Computed values

## Cu3Au2 in Immm, No. 71
r2SCAN results
mean Bader charge (Cu): 0.17 e
mean Bader charge (Au): -0.25 e

## SrPt2Zn2 in I4/mmm
r2SCAN results
mean Bader charge (Sr): 1.45 e
mean Bader charge (Pt): -1.13 e
mean Bader charge (Zn): 0.41 e

## Nb(O2)F5 in Imm2, No. 44
r2SCAN+rVV10 results
mean Bader charge (Nb): 3.12 e
mean Bader charge (O): 0.00 e
mean Bader charge (F): -0.62 e

## Sr2MgGa4Al3 in P-4m2, No. 115
r2SCAN results
mean Bader charge (Sr): 1.35 e
mean Bader charge (Mg): 1.47 e
mean Bader charge (Ga): -1.64 e
mean Bader charge (Al): 0.80 e

## KCePdSe3 in P21/m, No. 11
r2SCAN+rVV10 results
mean Bader charge (K): 0.82 e
mean Bader charge (Ce): 1.82 e
mean Bader charge (Pd): 0.02 e
mean Bader charge (Se): -0.88 e

## Ba6IrPdAu2 in R3, No. 146
r2SCAN results
mean Bader charge (Ba): 1.06 e
mean Bader charge (Ir): -1.99 e
mean Bader charge (Pd): -1.55 e
mean Bader charge (Au): -1.40 e

## Mn2Pd9Ag in P4/mmm, No. 123
r2SCAN results
mean Bader charge (Mn): 0.98 e
mean Bader charge (Pd): -0.24 e
mean Bader charge (Ag): 0.16 e

## Pb5MnSb2O11 in Cmcm, No. 63
r2SCAN+U results
mean Bader charge (Pb): 1.34 e
mean Bader charge (Mn): 1.54 e
mean Bader charge (Sb): 3.01 e
mean Bader charge (O): -1.30 e

## SrRh2Si2 in I4/mmm, No. 139
r2SCAN results
mean Bader charge (Sr): 1.39 e
mean Bader charge (Rh): -0.99 e
mean Bader charge (Si): 0.29 e

## Ba2CrNbS6 in C2/m
r2SCAN results
mean Bader charge (Ba): 1.55 e
mean Bader charge (Cr): 1.40 e
mean Bader charge (Nb): 2.07 e
mean Bader charge (S): -1.09 e

## Fe6BC in Pmc21, No. 26
r2SCAN results
mean Bader charge (Fe): 0.36 e
mean Bader charge (B): -0.83 e
mean Bader charge (C): -1.35 e

## HfV2O6 in C2/m, No. 12
r2SCAN+U results
mean Bader charge (Hf): 2.79 e
mean Bader charge (V): 2.17 e
mean Bader charge (O): -1.19 e

## Ni3Ge2 in Pmma, No. 51
r2SCAN results
mean Bader charge (Ni): -0.12 e
mean Bader charge (Ge): 0.18 e

## SrLa2Ag2 in Cmcm, No. 63
r2SCAN results
mean Bader charge (Sr): 1.24 e
mean Bader charge (La): 0.75 e
mean Bader charge (Ag): -1.37 e

## C9H11Cl3N2O5 in P-1, No. 2
r2SCAN+rVV10 results
mean Bader charge (C): 0.31 e
mean Bader charge (H): 0.30 e
mean Bader charge (O): -0.95 e
mean Bader charge (N): -0.43 e
mean Bader charge (Cl): -0.16 e

## Zr3Ti3CoAs2 in P-62m, No. 189
r2SCAN results
mean Bader charge (Zr): 1.14 e
mean Bader charge (Ti): 0.95 e
mean Bader charge (Co): -2.41 e
mean Bader charge (As): -1.95 e